GFN1-xTB (tight binding) run on B5AlN4P2 [R3, rhombohedral] finished: volume = 9.2 A^3/atom
r²SCAN+SOC run on Zr3Rh2Ga4 [P-6, hexagonal], under 4 GPa finished: volume = 16.7 A^3/atom
optB88-vdW run on ordered Sn1.5Ge3.5Pb [Cm, monoclinic] finished: volume = 30.2 A^3/atom
GGA-PBEsol run on Pd4CuIn [C2/m] finished: volume = 14.9 A^3/atom
GGA-PBEsol run on AuZn5 [Cmmm, orthorhombic] finished: volume = 14.4 A^3/atom
BEEF-vdW run on Cu4P6N12O [I-43m, cubic] finished: volume = 11.4 A^3/atom
AM05 run on SrAg4 [I4/mmm], +0.8% biaxial strain in the (100) plane finished: volume = 22.7 A^3/atom
HSE06 hybrid DFT run on Au8Sn3 [C2/m, monoclinic] finished: volume = 19.5 A^3/atom
MACE-MPA-0 (machine-learned potential) run on Sr6In2O [Fm-3m, cubic], -1% axial strain in the [111] direction finished: volume = 33.7 A^3/atom
GGA-PBEsol run on Ga3Al2P4As [R3m, rhombohedral], (0001) in-plane biaxial strain of +0.5% finished: volume = 20.9 A^3/atom
GGA-PBEsol run on Rb3KIn4As4H4 [R3m, rhombohedral] finished: volume = 25.3 A^3/atom
GGA-PBEsol run on Sr3Sc4O9 [R3, rhombohedral] finished: volume = 13.6 A^3/atom
GGA-PBEsol run on In6NP4As [P3m1, trigonal] finished: volume = 24.1 A^3/atom
PET-OMat-S (machine-learned potential) run on MgPb3Se2Te2 [R3m, rhombohedral] finished: volume = 30.4 A^3/atom
DFT-LDA run on NiAu5Ag2 [I4/mmm] finished: volume = 15.6 A^3/atom
MS0 run on Au2AgSb [P4/mmm, tetragonal] finished: volume = 18.7 A^3/atom